- gaseous TiCl3(NHtBu), name: (tert-butylamido)trichlorotitanium: ωB97X-D3(BJ) zero-point energy correction 3.897 eV
- the gas-phase dissociative ionization e⁻ + Ru(C2H4)(CO)4 → Ru(C2H4)(CO)3 + CO⁺ + 2 e⁻: ωB97M-V//ωB97X-D3(BJ) (remark: not checked against measurements) 0 K thermochemical limit for the reaction 15.63 eV
- Ta in place of one Si atom 4.4 Å below the Si-terminated tetragonal WSi2(112) surface: BEEF-vdW on rescaled rev-vdW-DF2 geometries (remark: the same calculation in rev-vdW-DF2 missed its lab check on pure metals) Ta-for-Si substitution energy vs. solid tantalum and silicon 1.57 eV
- V_OH defect (one H inside an O vacancy) in a-In-Sn-Zn-O with In:Sn:Zn = 3:1:2, averaged across sites: HSE06 (relaxed in HSE06) + transition-state theory with r2SCAN prefactors (remark: a learned potential made the glass; not checked against measurements; in r2SCAN it would probably ionise first at some sites) log10 k_hop(100 °C) in s⁻¹, minimum-Ea H migration between metal cations, defect charge +1 -6.6, log10 k_hop(250 °C) in s⁻¹, minimum-Ea H migration between metal cations, defect charge +1 -1.0, log10 k_hop(400 °C) in s⁻¹, minimum-Ea H migration between metal cations, defect charge +1 2.2
- Si(nPr)Cl3 adsorbed on bare θ-TaN(0001), ending in Ta, coverage 1.12 per nm², intact: r2SCAN+rVV10 (remark: the surface is metastable, as it has a lower form; at best metastable, as a reacted form is lower in r2SCAN+rVV10) shortest bond from adsorbate Cl to surface Ta 2.67 Å, largest change in Si-Cl bond length on adsorption 0.045 Å
- neutral B atom interacting with a neutral Tl atom in vacuum, lowest electronic state found, relative to the separated-atom limit: scalar-relativistic LDA (remark: not checked against measurements; lacks spin-orbit coupling, which matters here) interaction energy ΔE_int at 1.4 Å 7.201 eV, interaction energy ΔE_int at 1.5 Å 3.641 eV, interaction energy ΔE_int at 1.6 Å 1.279 eV, interaction energy ΔE_int at 1.8 Å -1.243 eV, interaction energy ΔE_int at 2 Å -2.168 eV
- one chromium atom on free-standing monolayer 1H-TaS2 with oxygen in place of one sulfur of the upper face, adsorbed state for incidence from below: rev-vdW-DF2 net atomic charge of Cr from Bader analysis 0.86 e, r_min(Cr–S) 2.18 Å, r_min(Cr–Ta) 2.85 Å
- gaseous AsH2(OH), name: hydroxyarsine: binary-encounter-Bethe (BEB) theory on Hartree-Fock orbitals with an ωB97M-V threshold (remark: not checked against measurements) electron-impact total ionization cross section (TICS) at 12 eV 0.259 Å², electron-impact total ionization cross section (TICS) at 15 eV 0.943 Å², electron-impact total ionization cross section (TICS) at 20 eV 2.31 Å², electron-impact total ionization cross section (TICS) at 30 eV 4.26 Å², electron-impact total ionization cross section (TICS) at 50 eV 5.78 Å², electron-impact total ionization cross section (TICS) at 70 eV 6.09 Å²